compound, space group, functional, calculated VBM–CBM gap [eV]
Ca(OH)2, R-3m, HSE06, 5.90